[r2SCAN on HSE06 geometries] wurtzite ZnO (space group P6₃mc), N_O-Hᵢ pair, charge +1, spin 1/2, about Cs symmetry, nucleus: Zn with 3 O at 1.90 to 1.93 Å and 1 H at 2.09 Å, 2.76 Å from the atom with the most spin: quadrupole coupling eQVzz/h of ⁶⁷Zn = 52.4 MHz, net spin on the atom (in its Voronoi cell) = 0.005 electrons